With HSE06 on HSE06+D3(BJ) geometries, we obtain for a Hf atom (bonded to 7 O at 2.07 to 2.36 Å; 6.6 Å into the amorphous HfO2 from the interface) in a stack of a-HfO2 on monolayer WSe2 (remark: one small model of the interface) a hafnium partial atomic charge (IAO scheme, ground state) of 1.55 e. Calculations on a Hf atom (bonded to 6 O at 2.04 to 2.24 Å; 2.3 Å from the defect's centre; 3.7 Å into the amorphous HfO2 from the interface) at an O vacancy (charge +1; spin moment 1 μB; 4.1 Å into the amorphous HfO2 from the interface) in a stack of bilayer of a-HfO2 on top of a-Al2O3 with HSE06 (remark: one small model of the interface; includes a wider rearrangement of the stack) yield a hafnium partial atomic charge (IAO scheme, ground state) of 1.42 e. With HSE06, we obtain for a Hf atom (bonded to 5 O at 1.89 to 2.17 Å; 2.8 Å into the amorphous Hf0.5Zr0.5O2 from the SiO2/Hf0.5Zr0.5O2 interface nearest the channel's lower face) in a stack of Hf0.5Zr0.5O2/SiO2 on Si(001) (remark: one small model of the interface) a hafnium partial atomic charge (IAO scheme, ground state) of 1.59 e. With HSE06, we obtain for a Hf atom (bonded to 6 O at 1.95 to 2.43 Å; 5.9 Å into the amorphous HfO2 from the interface) in a stack of amorphous HfO2 on amorphous InGaZn4O7 (remark: one small model of the interface) a hafnium partial atomic charge (IAO scheme, ground state) of 1.60 e. With HSE06, we obtain for a Hf atom (bonded to 5 O at 1.99 to 2.25 Å; 2.0 Å from the defect's centre; 2.7 Å into the amorphous HfO2 from the interface) at an O vacancy (charge 0; 4.2 Å into the amorphous HfO2 from the interface) in a stack of HfO2 film on the Si(001) substrate (remark: one small model of the interface) a hafnium partial atomic charge (IAO scheme, ground state) of 1.32 e. With HSE06, we obtain for a Hf atom (bonded to 7 O at 2.10 to 2.23 Å; 6.0 Å into the amorphous HfO2 from the interface) in a stack of amorphous HfO2 on amorphous In2O3 (remark: one small model of the interface) a hafnium partial atomic charge (IAO scheme, ground state) of 1.54 e. With HSE06 on HSE06+D3(BJ) geometries, we obtain for a Hf atom (bonded to 7 O at 2.09 to 2.32 Å; 5.5 Å into the amorphous HfO2 from the interface) in a stack of amorphous HfO2 on monolayer MoS2 (remark: one small model of the interface) a hafnium partial atomic charge (IAO scheme, ground state) of 1.56 e. Calculations on a Hf atom (bonded to 7 O at 2.09 to 2.21 Å and 1 H at 2.46 Å; bonded to the added H; 4.0 Å into the orthorhombic Hf0.5Zr0.5O2 from the interface) at interstitial H (charge -1; 3.4 Å into the orthorhombic Hf0.5Zr0.5O2 from the interface) in a stack of orthorhombic Hf0.5Zr0.5O2(100) on amorphous SiO2 with HSE06 (remark: one small model of the interface; the alloy is an ordered stand-in) yield a hafnium partial atomic charge (IAO scheme, ground state) of 1.51 e. With HSE06, we obtain for a Hf atom (bonded to 6 O at 2.01 to 2.34 Å; 5.9 Å into the amorphous HfO2 from the interface) in a stack of HfO2 on Ge(001) (remark: one small model of the interface) a hafnium partial atomic charge (IAO scheme, ground state) of 1.61 e. With HSE06, we obtain for a Hf atom (bonded to 5 O at 1.99 to 2.14 Å; 2.6 Å into the amorphous HfO2 from the SiO2/HfO2 interface nearest the channel's lower face) in a stack of aluminum-doped HfO2/SiO2 on (001) silicon (remark: one small model of the interface) a hafnium partial atomic charge (IAO scheme, ground state) of 1.59 e. With HSE06, we obtain for a Hf atom (bonded to 5 O at 1.90 to 2.10 Å; 4.5 Å from the defect's centre; 1.6 Å into the amorphous HfO2 from the interface) at an O vacancy with added H (charge +3; 0.3 Å into the amorphous HfO2 from the interface) in a stack of bilayer of a-HfO2 on top of a-In3GaZn2O8 (remark: one small model of the interface; includes a wider rearrangement of the stack; atoms move off their sites; the passivant doesn't stay bonded at the defect) a hafnium partial atomic charge (IAO scheme, ground state) of 1.54 e. With HSE06, we obtain for a Hf atom (bonded to 8 O at 2.03 to 2.78 Å; 3.4 Å into the amorphous HfO2 from the interface) in a stack of HfO2/In-terminated InP(001) (remark: one small model of the interface) a hafnium partial atomic charge (IAO scheme, ground state) of 1.52 e. With HSE06, we obtain for a Hf atom (bonded to 4 O at 1.96 to 2.18 Å and 2 N at 2.29 to 2.53 Å; 1.0 Å into the amorphous HfO2 from the interface at the N face (000-1) of GaN) in a stack of HfO2 film on the GaN(0001) substrate (remark: one small model of the interface) a hafnium partial atomic charge (IAO scheme, ground state) of 1.58 e. With HSE06, we obtain for a Hf atom (bonded to 1 H at 1.80 Å and 5 O at 2.05 to 2.31 Å; bonded to the added H; 1.0 Å into the amorphous HfO2 from the interface) at interstitial H (charge -1; 0.5 Å into the amorphous SiO2 from the interface) in a stack of amorphous HfO2 on amorphous SiO2 (remark: one small model of the interface; includes a wider rearrangement of the stack) a hafnium partial atomic charge (IAO scheme, ground state) of 1.45 e. Calculations on a Hf atom (bonded to 7 O at 2.08 to 2.30 Å; 0.1 Å into the amorphous HfO2 from the interface) in a stack of amorphous HfO2 on amorphous InGaZnO4 with HSE06 (remark: one small model of the interface) yield a hafnium partial atomic charge (IAO scheme, ground state) of 1.57 e. Calculations on a Hf atom (bonded to 5 O at 1.93 to 2.08 Å; 3.4 Å into the amorphous HfO2 from the interface) in a stack of bilayer of a-La2O3 on top of a-HfO2 with HSE06 (remark: one small model of the interface) yield a hafnium partial atomic charge (IAO scheme, ground state) of 1.46 e.